First-principles data

Crystal & Space group & Functional & N-type doping limit below the conduction-band bottom [eV] & P-type doping limit above the valence-band top [eV] \\
\hline
Bi3 O2 Se3 & I4/mmm & the study of doping limits (r2SCAN+rVV10, against HSE06's band edges) & 0.40 & -0.09 \\
CaMg2P2 & P-3m1 & the study of doping limits (r2SCAN+rVV10, against HSE06's band edges) & -0.341 & -0.23 \\